Compound; Symmetry; System; Functional; Calculated band gap [eV]
AgInZr2; P4mm, No. 99; on the lattice of Ti2AgIn; r²SCAN+SOC; 0.0